Computed values

When monoclinic Fe3CoPd2 (C2/m, #12) is calculated with DFT-PBEsol, the cell length a is 8.125 angstrom, the unit-cell edge length b is 3.723 angstrom, the lattice parameter c is 5.176 angstrom, the mass per unit volume is 9.776 g/cm³, the average nearest-neighbor distance ⟨dNN⟩ is 2.551 angstrom and the angle β between the conventional lattice vectors a and c is 107.6 °.

We ran r2SCAN+D3(BJ) on rhombohedral Ta2BSe2 (R-3m, #166) and found that its cell length a is 3.371 angstrom, its lattice parameter c is 26.97 angstrom, its mass per unit volume is 9.957 g/cm³ and its average nearest-neighbor distance ⟨dNN⟩ is 2.419 angstrom.

When orthorhombic Cu2Au3Sn (Cmmm, #65) is calculated with DFT-PBEsol, the cell length a is 4.154 angstrom, the unit-cell edge length b is 12.23 angstrom, the lattice parameter c is 3.801 angstrom, the mass per unit volume is 14.39 g/cm³ and the average nearest-neighbor distance ⟨dNN⟩ is 2.729 angstrom.

We ran DFT (r2SCAN) on Mn2IrO4 (Cmmm) and found that its cell length a is 6.099 angstrom, its unit-cell edge length b is 8.275 angstrom, its lattice parameter c is 3.130 angstrom, its mass per unit volume is 7.698 g/cm³ and its average nearest-neighbor distance ⟨dNN⟩ is 2.064 angstrom.

When hexagonal GaBN2 (P-6m2, #187) is calculated with r2SCAN+rVV10, the cell length a is 2.926 angstrom, the mass per unit volume is 3.604 g/cm³ and the average nearest-neighbor distance ⟨dNN⟩ is 1.689 angstrom.

When tetragonal TaNbCo3Al3 (P4mm, #99) (biaxially strained by +1% in the (001) plane) is calculated with DFT (r2SCAN), the cell length a is 3.883 angstrom, the lattice parameter c is 7.335 angstrom, the mass per unit volume is 7.983 g/cm³, the average nearest-neighbor distance ⟨dNN⟩ is 2.493 angstrom, the minimum first-shell distance around Ta is 2.415 angstrom and the longest Ta–X distance (X = first-shell neighbor) is 2.415 angstrom.

When tetragonal CaAuGa6 (P4/mmm, #123) (under an applied pressure of 5 GPa) is calculated with DFT (r2SCAN), the cell length a is 4.201 angstrom, the lattice parameter c is 8.268 angstrom, the mass per unit volume is 7.458 g/cm³ and the average nearest-neighbor distance ⟨dNN⟩ is 2.591 angstrom.

We ran DFT (r2SCAN) on hexagonal Y3RhAgPdGa3 (P-6, #174) (-1.5% uniaxial deformation along [11-20]) and found that its cell length a is 7.343 angstrom, its lattice parameter c is 3.847 angstrom, its mass per unit volume is 7.402 g/cm³, its average nearest-neighbor distance ⟨dNN⟩ is 2.752 angstrom, its minimum first-shell distance around Pd is 2.778 angstrom and its longest Pd–X distance (X = first-shell neighbor) is 2.909 angstrom.

We ran HSE06+D3 on triclinic C4H8N2O2Se (P-1, #2) (biaxially strained by +1% in the (010) plane) and found that its cell length a is 5.956 angstrom, its unit-cell edge length b is 7.097 angstrom, its lattice parameter c is 8.749 angstrom, its mass per unit volume is 1.907 g/cm³, its average nearest-neighbor distance ⟨dNN⟩ is 1.168 angstrom and its minimum first-shell distance around Se is 1.891 angstrom.

When monoclinic Hf2Zr2Se7Te (Cm, #8) (+2% uniaxial deformation along [001]) is calculated with r2SCAN+D3(BJ), the cell length a is 26.02 angstrom, the unit-cell edge length b is 3.777 angstrom, the lattice parameter c is 6.702 angstrom, the mass per unit volume is 6.374 g/cm³, the average nearest-neighbor distance ⟨dNN⟩ is 2.695 angstrom and the minimum first-shell distance around Zr is 2.671 angstrom.

We ran DFT (r2SCAN) on orthorhombic Co2Pd6Ni (Fmmm, #69) and found that its cell length a is 3.836 angstrom, its unit-cell edge length b is 11.23 angstrom, its lattice parameter c is 11.53 angstrom, its mass per unit volume is 10.89 g/cm³, its average nearest-neighbor distance ⟨dNN⟩ is 2.610 angstrom and its minimum first-shell distance around Pd is 2.610 angstrom.

When Ga2Te2ClBr (P1) (Cm order) is calculated with r2SCAN+D3(BJ), the cell length a is 4.069 angstrom, the unit-cell edge length b is 6.291 angstrom, the lattice parameter c is 7.783 angstrom, the mass per unit volume is 4.411 g/cm³ and the average nearest-neighbor distance ⟨dNN⟩ is 2.370 angstrom.

When BaAgCrTe3 (P21/m) (spins ferromagnetic) is calculated with DFT (r2SCAN), the cell length a is 8.393 angstrom, the unit-cell edge length b is 4.357 angstrom, the lattice parameter c is 10.12 angstrom, the mass per unit volume is 6.375 g/cm³, the average nearest-neighbor distance ⟨dNN⟩ is 2.909 angstrom and the angle β between the conventional lattice vectors a and c is 106.9 °.

When monoclinic Co3Ir2Si5 (C2/m, #12) (-1.6% uniaxial deformation along [100]) is calculated with DFT (r2SCAN), the cell length a is 12.84 angstrom, the unit-cell edge length b is 3.643 angstrom, the lattice parameter c is 5.338 angstrom, the mass per unit volume is 9.816 g/cm³, the average nearest-neighbor distance ⟨dNN⟩ is 2.315 angstrom and the minimum first-shell distance around Ir is 2.363 angstrom.

We ran DFT (r2SCAN) on trigonal In6N4PAs (P3m1, #156) (biaxially strained by -1% in the (0001) plane) and found that its cell length a is 3.702 angstrom, its lattice parameter c is 18.93 angstrom, its mass per unit volume is 6.287 g/cm³, its average nearest-neighbor distance ⟨dNN⟩ is 2.230 angstrom, its minimum first-shell distance around P is 2.434 angstrom and its longest P–X distance (X = first-shell neighbor) is 2.567 angstrom.

We ran r2SCAN+D3(BJ) on monoclinic Sb2STe2 (Cm, #8) and found that its cell length a is 15.04 angstrom, its unit-cell edge length b is 4.097 angstrom, its lattice parameter c is 9.836 angstrom, its mass per unit volume is 5.842 g/cm³, its average nearest-neighbor distance ⟨dNN⟩ is 2.710 angstrom and its angle β between the conventional lattice vectors a and c is 95.39 °.